First-principles data

Zn substituting for B in cubic boron nitride (lowest-energy configuration for each charge state) was studied in r²SCAN (remark: not checked against measurements), where its lowest principal elastic dipole moment at charge 0 (positive sign: defect expands the lattice) equals 17.9 eV, its intermediate principal elastic dipole component, charge 0 (sign convention: positive = expansive) equals 25.8 eV and its maximum eigenvalue of the elastic dipole tensor Pij for q = 0 (positive = expansive) equals 25.8 eV. Within RPBE//rev-vdW-DF2, W((CH3)3CN)2(N(CH3)2) adsorbed on W(110) (remark: the same calculation in rev-vdW-DF2 missed its lab check) is found to have a ΔEf [W(s), CH4(g), NH3(g), H2(g) reference] of 8.81 eV. Within harmonic transition-state theory on RPBE//rev-vdW-DF2, adsorbed Si3H8 + adsorbed F → adsorbed SiH3SiH2SiH2 + adsorbed HF on Si-terminated NbSi2(10-12) (remark: a lower path, on which other bonds change too, may exist; only an estimate, as no saddle converged) is found to have a log10 of the forward rate coefficient in s⁻¹ per surface site at 200 °C, for unit coverages of the reactants of -3.0, a log10 of the forward rate coefficient in s⁻¹ per surface site at 300 °C, for unit coverages of the reactants of -0.1, a log10 of the forward rate coefficient in s⁻¹ per surface site at 400 °C, for unit coverages of the reactants of 1.9 and a log10(k_rev/s⁻¹) at 300 °C, per site at unit coverages of 2.7. An O atom (bonded to 3 In; 3.16 Å from the defect) at interstitial H (charge -1; as a hydroxyl; nearest metals In at 2.5 Å, In at 2.7 Å, Zn at 2.8 Å, Zn at 2.8 Å and In at 2.9 Å) in amorphous In-Ga-Zn oxide (In:Ga:Zn = 2:1:1) was studied in HSE06 on r2SCAN geometries (remark: such values missed their lab check; a learned potential made the glass; the structure isn't a minimum in HSE06; metals trap two of the electrons, and in HSE06 such forms are almost never as stable as charge +1; includes a lasting rearrangement of the glass), where its ¹⁷O quadrupolar coupling constant C_Q equals 4.36 MHz.